Calculated properties

| Crystal | Symmetry | System | Theory | Average DOS within approximately ±0.4 eV of the Fermi level [states/eV per atom] |
|---|---|---|---|---|
| Al₄C₇PTi₁₂ | P-6m2, hexagonal | pair in the far arrangement | OFR2 | 0.340 |
| In₃Te₃Y₁₀ | P-62m, hexagonal | - | hybrid DFT (HSE06) | 0.574 |
| Ag₃AsSe₄ | P-43m, cubic | Si(As) center, on 1 of 4 sublattice sites | r²SCAN+SOC | 0.414 |
| Mo₈Si₆TaV | C2, monoclinic | Va(Si)⁰ center (next to 8 Mo and 2 Si), cell size N_atoms = 32 | hybrid DFT (HSE06) | 0.501 |
| AgPtZr₄ | P4/mmm, tetragonal | Ag(Zr)⁰ center (14-fold site), cell size N_atoms = 24 | BEEF-vdW | 0.789 |
| CuLaMg₄ | P-62m, hexagonal | - | HSEsol | 0.519 |
| Ir₂La₃ | R-3, rhombohedral | Sr(La) center (10-fold site), 11.1% Sr substitution | r²SCAN+SOC | 0.672 |
| Al₂C₃Hf₂Ti₃ | R-3m, rhombohedral | Va(Al)⁰ center, cell size N_atoms = 40 | vdW-DF2 | 0.427 |